First-principles data

| Compound | Space group | Case | Method | Remark | Result |
|---|---|---|---|---|---|
| Ca₅Sn₂Sb | Fmmm, No. 69 | - | LDA | - | N(E) within ~0.4 eV of EF 0.344 states/eV per atom |
| orthorhombic CoSe2 | Pnnm | Al substituting for Co, 1 in 8 | r²SCAN | - | N(E) within ~0.4 eV of EF 0.718 states/eV per atom |
| VCoNi₃Si₇ | Amm2, No. 38 | substitutional gallium on the silicon site (Ga_Si) (site 3 of 5), 1 in every 14 substituted | HSE12s | - | N(E) within ~0.4 eV of EF 0.177 states/eV per atom |
| ZrTaCr2O8 | Cmmm | F substituting for O (next to 2 Cr and 1 Ta), 1 in 16 | r²SCAN | - | N(E) within ~0.4 eV of EF 0.184 states/eV per atom; spin polarisation near the Fermi level 100 %; total magnetic moment per cell 11 Bohr magnetons; maximum local spin moment 2.413 Bohr magnetons |
| Ag | Fm-3m | - | rVV10 | doubtful | N(E) within ~0.4 eV of EF 0.292 states/eV per atom |
| CuHf₂Bi₃ | P4̄m2, No. 115 | substitutional arsenic on the bismuth site (As_Bi) (8-fold site), 1 in every 12 substituted | MS1 | - | N(E) within ~0.4 eV of EF 0.567 states/eV per atom |
| Rh₇Ga | Fm3̄m, No. 225 | substitutional tin on the gallium site (Sn_Ga), 1 in every 4 substituted | rev-vdW-DF2 | - | N(E) within ~0.4 eV of EF 1.074 states/eV per atom |
| Cd4Au4In3Sn | P-43m | - | MS-PBEl | - | N(E) within ~0.4 eV of EF 0.334 states/eV per atom |
| Sc₃CoAu₂ | P4/mmm, No. 123 | - | r²SCAN | - | N(E) within ~0.4 eV of EF 0.593 states/eV per atom; spin polarisation near the Fermi level 7.19 %; maximum local spin moment 1.418 Bohr magnetons |
| IrNiGe₂ | Pmc2₁, No. 26 | neutral germanium vacancy (V_Ge) (next to 2 Ge, 2 Ir and 4 Ni), 32-atom supercell | AM05 | - | N(E) within ~0.4 eV of EF 0.433 states/eV per atom |
| IrRh | R3̄m, No. 166 | - | vdW-DF | - | N(E) within ~0.4 eV of EF 1.188 states/eV per atom |
| Rh₃Cu₄ | I4/mmm, No. 139 | substitutional silver on the rhodium site (Ag_Rh) (next to 8 Cu and 4 Rh), 16.7% Ag doping | HISS | - | N(E) within ~0.4 eV of EF 0.377 states/eV per atom |
| Ir₂Rh₇ | P3̄1m, No. 162 | substitutional nickel on the iridium site (Ni_Ir), 1 in every 6 substituted | r²SCAN | - | N(E) within ~0.4 eV of EF 1.285 states/eV per atom |
| Nb4VN5 | P-6m2 | - | r²SCAN+D3(BJ) | - | N(E) within ~0.4 eV of EF 0.148 states/eV per atom |
| BaZn3P3 | Pm-3n | Cd substituting for Zn, 1 in 12 | r²SCAN | - | N(E) within ~0.4 eV of EF 0.180 states/eV per atom |
| Ru3CuAl8 | Immm | - | HISS | - | N(E) within ~0.4 eV of EF 0.167 states/eV per atom |
| Mg₂Pt₆B | P4/mmm, No. 123 | neutral oxygen interstitial (Oᵢ), 36-atom supercell | r²SCAN+rVV10 | - | N(E) within ~0.4 eV of EF 0.550 states/eV per atom |
| SnHf2MoS8 | C2/m | neutral S vacancy (next to 2 Hf and 1 Mo), 24-atom cell | LAK | - | N(E) within ~0.4 eV of EF 0.325 states/eV per atom |
| SrAu₂Ag₂ | I4/mmm, No. 139 | substitutional palladium on the silver site (Pd_Ag), 1 in every 10 substituted | r²SCAN | - | N(E) within ~0.4 eV of EF 0.307 states/eV per atom |
| Mn2CoSb | F-43m | neutral Mn-on-Sb antisite, 32-atom cell | r²SCAN | doubtful: the cell may not be fully relaxed | N(E) within ~0.4 eV of EF 0.745 states/eV per atom; spin polarisation near the Fermi level -42.63 %; total magnetic moment per cell 68.64 Bohr magnetons; maximum local spin moment 3.725 Bohr magnetons |
| AgIn₅ | P4/mmm, No. 123 | substitutional cadmium on the indium site (Cd_In) (site 3 of 3), 1 in every 20 substituted | HSE12s | - | N(E) within ~0.4 eV of EF 0.395 states/eV per atom |
| Zr₂Ta₃Ge₄ | P2₁/c, No. 14 | substitutional niobium on the tantalum site (Nb_Ta) (14-fold site), 1 in every 12 substituted | r²SCAN+SOC | - | N(E) within ~0.4 eV of EF 0.354 states/eV per atom |
| Sc₃Cu₂Zn | P3̄m1, No. 164 | - | r²SCAN-L | - | N(E) within ~0.4 eV of EF 0.819 states/eV per atom |
| Ti5Nb3CN7 | Cm | W substituting for Nb (site 2 of 2), 1 in 6 | TM | - | N(E) within ~0.4 eV of EF 0.399 states/eV per atom |